Simulation summary

DFT (PBEsol) gives LaYAl2O6 (P4/mmm) a lowest Γ-point phonon frequency excluding acoustic modes (imaginary reported as negative) of -159.2 1/cm.

DFT (PBE) predicts that TaNbRu2 (P4/mmm) (-2.4% (001) biaxial strain) has a lowest Γ-point phonon frequency excluding acoustic modes (imaginary reported as negative) of 99.59 1/cm.